Simulation summary

Calculations on a surface O atom (bonded to 4 La; 3.4 Å below the adsorbate-free surface's top heavy atom) beside reacted SiCl4 (split into Cl3Si (on O) and Cl (on La)) on hydroxylated hexagonal La2O3(0001), with 10.0 OH per nm² (coverage 0.83 per nm²) with r²SCAN ΔSCF on r²SCAN+rVV10 geometries (remark: its lab check passed, but had no case like this; one of several forms of this termination; the surface is metastable, as it has a lower form; the substrate's O line converged slowly; other products may be lower) yield an O 1s CLS in the initial-state approximation, relative to the substrate peak of -0.27 eV.